Computed values

## monoclinic ordered Ba$_{0.5}$Ca$_{0.5}$SnO$_{3}$ (Pm)
DFT (PBEsol) results
E$_{f}$: -2.3 eV/atom

## cubic GeZr (Fm$\bar{3}$m)
r2SCAN meta-GGA results
E$_{f}$: -0.9 eV/atom

## hexagonal BrMg$_{2}$P (P$\bar{6}$m2)
DFT (PBEsol) results
E$_{f}$: -0.8 eV/atom

## MgZnSe2 (P3m1)
PBE+D3(BJ) results
E$_{f}$: -0.9 eV/atom

## orthorhombic ordered Ca$_{0.5}$Sr$_{0.5}$NbO$_{3}$ (Pmm2)
DFT (PBE) results
E$_{f}$: -2.8 eV/atom

## hexagonal Dy$_{2}$FeSn$_{3}$ (P6$_{3}$/mmc)
DFT (PBE) results
E$_{f}$: -0.3 eV/atom

## tetragonal Ru$_{2}$TiW (P4/mmm)
LAK results
remark: doubtful: it includes the strain energy of another functional's geometry
E$_{f}$: -0.3 eV/atom

## orthorhombic ordered W$_{0.75}$Mo$_{0.25}$SeTe (Pmm2)
PBE+D3(BJ) results
E$_{f}$: -0.3 eV/atom

## rhombohedral ordered Rb$_{0.5}$Na$_{0.5}$O$_{4}$Br (R3m)
MACE-MPA-0 (machine-learned potential) results
remark: doubtful: it includes the strain energy of another functional's geometry
E$_{f}$: -0.4 eV/atom

## trigonal MoReS$_{3}$Te (P3m1)
DFT-LDA results
remark: doubtful: it includes the strain energy of another functional's geometry
E$_{f}$: -0.6 eV/atom

## rhombohedral Br$_{2}$I$_{2}$SnSr (R3m)
rev-vdW-DF2 results
E$_{f}$: -1.6 eV/atom

## MgGeN2 (P3m1)
r2SCAN meta-GGA results
E$_{f}$: -0.5 eV/atom